DFT results

crystal, space group, case, functional, remark, result, experiment
Mo3NbSSe7, "P3m1, #156", "neutral Cu_i, 36-atom cell, μi = μi(pure element)", r2SCAN+rVV10, -, energy of formation 0.3 eV, -
Ag3GeSi2Y3, "P-62m, #189", "(10-10) surface plane, 12.1 Å thin film", MS-PBEl, -, "near-Fermi-level density of states (DOS, window half-width ≈ 0.2 eV) 0.254 states/eV per atom", -
CoIrSc2, "Fm-3m, #225", "(110) surface plane, 11.1 Å thin film", PBEsol, -, calculated bandgap energy 0.0 eV, -
GaIrRhZn, "F-43m, #216", -, HSE06, -, formation enthalpy -0.7 eV atom⁻¹, -
MgZnSn3O8, Cm, "neutral Sn vacancy (site 1 of 2), 26-atom cell", r2SCAN+rVV10, -, net spin magnetic moment per cell 4 μB; maximum local spin moment 0.792 μB, -
Al2Sc, "P6_3/mmc, #194", "(10-10) surface plane, 13.8 Å thin film", optB88-vdW, -, electron work function 3.7 eV, -
CoSnZn, -, "film with its surfaces parallel to the (100) planes, film thickness ~10 Å, plane indexed on the ordered lattice, Fe replacing the outermost Co atoms", PBEsol, -, "near-Fermi-level density of states (DOS, window half-width ≈ 0.2 eV) 0.811 states/eV per atom; near-EF spin polarization -25.39 %; maximum local spin moment 2.131 μB", -
AlGaN3Sc, "Cmc2_1, #36", "Y_Sc, substituted fraction x = 1/4", PBEsol, -, substitutional energy 0.8 eV, -
Al6Co2Cu3Ni, "Pm, #6", -, MACE-MPA-0 (machine-learned potential), -, "polycrystalline shear modulus in the Voigt-Reuss-Hill approximation 60.20 GPa; modulus of elasticity (Hill average) 159.9 GPa; maximum phonon frequency at Γ (simulation cell) 345.7 1/cm; energy of mixing ΔE_mix (reference states: Co5NiAl6 and Cu5NiAl6, both in space group P2/m) -16.57 meV/atom; Hill-averaged Poisson ratio 0.328; longitudinal sound speed in the polycrystalline material 6.305 km/s", -
NaCl-type GeTh, -, "Ga_Ge, substituted fraction x = 1/16", r2SCAN, -, "near-Fermi-level density of states (DOS, window half-width ≈ 0.4 eV) 0.401 states/eV per atom", -
Ni4RuTa, "F-43m, #216", -, PBEsol+DMFT, -, largest persistent d-electron local moment in the paramagnet 0.292 μB; maximum instantaneous local moment of a d shell 1.537 μB, -
Co2CuPt3, "P4/mmm, #123", "(110) surface plane, 7.6 Å thin film", r2SCAN, doubtful: it includes the strain energy of another functional's geometry, surface energy per unit area 2.1 J m-2, -
S3TeW2, "Cm, #8", -, r2SCAN+D3(BJ), -, formation enthalpy -0.7 eV atom⁻¹, -
TaNbVW, F-43m, -, r2SCAN+SOC, -, average volume per atom 16 Å3/atom, -
Al7IrPd8, "P1, #1", two solute atoms far from each other, r2SCAN+SOC, doubtful: it includes the strain energy of another functional's geometry, pair association energy (negative favors association) -0.272 eV, -
Rb3HCl2, P-3m1, "(10-10) surface, 11.7 Å film", r2SCAN, -, ionization energy 3.7 eV, -
Mg2Pb2Se3Te, "P1, #1", -, HSE06, -, calculated max. energy gap near EF 1.566 eV; calculated gap between the highest occupied and lowest unoccupied levels 1.566 eV, -
HfCrRuAl, F-43m, "(110) surface, 11.0 Å film", r2SCAN+SOC, -, electron work function 4.4 eV, -
HfP6Y5, "C2/m, #12", "(010) surface plane, 11.7 Å thin film", PBEsol, -, electron work function 3.4 eV, -
AlCr3FeMgO8, "R3m, #160", "N_O (next to 3 Cr and 1 Fe), substituted fraction x = 1/16", r2SCAN, "not the ground state; doubtful: the run may have ended in a false, metastable or unconverged electronic or spin state", "near-Fermi-level density of states (DOS, window half-width ≈ 0.4 eV) 0.203 states/eV per atom; near-EF spin polarization -89.95 %; maximum local spin moment 3.650 μB", -
Ga6ScY2, "P6/mmm, #191", "(10-10) surface plane, 19.0 Å thin film", mBEEF, -, "near-Fermi-level density of states (DOS, window half-width ≈ 0.2 eV) 0.473 states/eV per atom", -
pyrite-type IrO2, -, "F_O, substituted fraction x = 1/16", r2SCAN, -, lattice constant a 4.897 angstrom; ⟨d⟩ from the doped site to its 3 NNs 2.079 angstrom; relative change in volume per atom 1.013 %, -
ZrPdIn2, -, "(001) film, about 10 Å thick (on the ordered crystal's own axes), with Al for the outermost In", r2SCAN, -, electron work function 4.2 eV, -
RbKAg2Te2, P-3m1, "(11-20) surface, 11.8 Å film", WC, doubtful: it includes the strain energy of another functional's geometry, surface energy per unit area 0.4 J m-2, -
CoPt3, "Pm-3m, #221", "Au_Pt, substituted fraction x = 1/24", HSE06, -, substitutional energy 0.6 eV, -
InN, "P4_2/mnm, #136", -, PBEsol, -, C44 42.73 GPa; Hill-averaged Poisson ratio 0.340; empirical Vickers hardness estimate 6.752 GPa; longitudinal sound speed in the polycrystalline material 5.294 km/s; vt (polycrystal) 2.604 km/s; Debye temperature derived from elastic moduli 343.9 K, "InN (P63mc): Vickers hardness = 11.2 GPa, Debye temperature = 674 K (300 K)"
CCaO3, "P-1, #2", -, DD-r2SCANH, -, calculated max. energy gap near EF 9.285 eV; calculated gap between the highest occupied and lowest unoccupied levels 9.285 eV, -
H6LiNaSi, "P312, #149", "neutral Na_Si, cell size N_atoms = 72", TASK, "doubtful: the moment doesn't fit the electron count, so bands are partly filled on this k-mesh", net spin magnetic moment per cell 0.555 μB; maximum local spin moment 0.021 μB, -
Hf3AuGa3, C2/m, -, r2SCAN, -, average volume per atom 18 Å3/atom, -
Br3CaIn, -, "film with its surfaces parallel to the (010) planes, around 14 angstroms thick, outermost indium swapped out for lithium", HISS+SOC, -, ionization energy 6.7 eV, -
OZn, "F-43m, #216", "Pd_Zn, substituted fraction x = 1/16", AM05, -, calculated max. energy gap near EF 0.397 eV, "undoped OZn (zinc blende, F-43m): band gap = 3.27 eV"
Nb5Ge, Cmmm, "(010) surface, 20.3 Å film", r2SCAN+SOC, -, "near-Fermi-level density of states (DOS, window half-width ≈ 0.2 eV) 0.934 states/eV per atom", -